- zincblende gallium antimonide, nitrogen at an interstitial site: r²SCAN+rVV10 distance from the N atom to its nearest neighbour, Ga (charge 0) 1.88 Å, distance from the N atom to its nearest neighbour, Ga (charge -1) 1.87 Å
- zincblende gallium arsenide, nitrogen incorporated on the arsenic sublattice: DD-RSH-CAM distance from the N atom to its nearest neighbour, Ga (charge 0) 2.09 Å, displacement of the N atom from the lattice site (charge 0) 0.00 Å